First-principles data

A Zn atom (bonded to 4 O at 1.95 to 2.02 Å) in low-density non-crystalline InGaZnO4 (mass density 5.53 g/cm³) (defect-free, quenched sample 7) was studied in HSE06 on r2SCAN geometries (remark: such values missed their lab check; a learned potential made the glass), where its ⁶⁷Zn NQCC (C_Q) equals 27.5 MHz.